First-principles data

## LaLu$_{2}$O$_{7}$Ta (Cmcm), +0.75% biaxial strain in the (001) plane
HSE06 hybrid DFT results
onset of strong absorption (10 per μm): 5.859 eV
reflectance at 589 nm: 11.80 %
refractive index at 589 nm: 2.047
extinction coefficient at 589 nm: 0.000
refractive index at 193 nm: 2.782
extinction coefficient at 193 nm: 0.611